Q: What does r2SCAN give for the (012) face of barium oxalate (P-1, no. 2) (top layer 2 O, then O)?
A: The surface energy per unit area is 0.26 J m⁻².

Q: What does HSE06 give for nitrogen at the oxygen position neighboring copper at an interstitial site in α-aluminium oxide (R-3c, no. 167)?
A: The E_bind for N_O^{•} + Cu_i^{••} ⇌ (N_O-Cu_i)^{•••} (isolated defects minus complex) is 0.12 eV, the E_bind for N_O^{×} + Cu_i^{••} ⇌ (N_O-Cu_i)^{••} (isolated defects minus complex) is 0.76 eV, the E_bind for N_O^{×} + Cu_i^{•} ⇌ (N_O-Cu_i)^{•} (isolated defects minus complex) is 1.94 eV and the E_bind for N_O′ + Cu_i^{•} ⇌ (N_O-Cu_i)^{×} (isolated defects minus complex) is 1.07 eV.

Task: estimate the r2SCAN result for Si on La's site next to Zr on La's site in hexagonal La2O3 (P-3m1).
Answer: E_bind for Si_La^{•} + Zr_La^{•} ⇌ (Si_La-Zr_La)^{••} (isolated defects minus complex) 0.23 eV

Q: What does r2SCAN give for a dilute Te dopant in BaNi2Ge2 (Pnma, no. 62) (remark: it replaces Ge; with a chemical potential of -0.98 eV for the replaced atom)?
A: The solution energy relative to the elemental solute is -1.11 eV.

Q: What does HSE06 give for an arsenic antisite on the tellurium site in alpha-arsenic(III) telluride (C2/m, no. 12) (site multiplicity 4, Wyckoff letter i, coordinates 0.28, 0, 0.34) (remark: further charges may be stable)?
A: The transition level (1+/1−) above Ev is 0.03 eV and the transition level (1+/1−) below Ec is 0.71 eV.

Task: estimate the r²SCAN+rVV10 result for SnMoO2 (C2/m, no. 12).
Answer: theoretical fundamental gap including spin–orbit effects 0.00 eV

Q: What does HSE06 give for hydrogen at an interstitial site in Ba5Pt2O9 (P321, no. 150) (remark: further charges may be stable)?
A: The transition level (1+/1−) above Ev is 2.03 eV and the transition level (1+/1−) below Ec is 1.64 eV.

Task: estimate the DD-RSH-CAM result for interstitial calcium in double perovskite tricalcium tungstate (remark: further charges may be stable).
Answer: zero-phonon line for hole capture in charge state +1 4.67 eV, dFC (hole capture, initial charge state +1) 1.15 eV, ⟨ħω⟩ (h⁺ capture, initial q = +1) 81 meV, lower bound on the HR factor for hole capture at charge +1 14.2, classical barrier for nonradiative hole capture in charge state +1 2.70 eV and luminescence peak if a centre of charge +1 captures a hole radiatively 3.52 eV

Q: What does HSE06 give for the (210) face of calcium nitride fluoride (Fd-3m, no. 227) (top layer Ca, then Ca2N2F2, from the bulk band edges)?
A: The CBM depth below vacuum is 0.38 eV.

Q: What does r²SCAN+U give for the (001) surface of PbCrO(BO3) (Pnma) (ending in Pb over B, 2 O and O)?
A: The mean in-plane tensile surface stress is -0.1 N/m.

Task: estimate the DD-RSH-CAM result for Ru on Ba's site in rhombohedral BaTiO3 (R3m) (remark: further charges may be stable).
Answer: spectral width of the emission at T = 300 K (e⁻ capture, initial q = +2) 0.68 eV

Q: What does r2SCAN give for a substitutionally disordered alloy of Ga0.875Mo0.125N (P63mc, no. 186)?
A: The mean absolute spin magnetic moment within Mo atomic spheres is 0.24 Bohr magnetons.